crystal & case & functional & Cr–H interatomic distance [Å] \\
\hline
gaseous CrH & name: chromium monohydride & ωB97X-D3(BJ) & 1.672 \\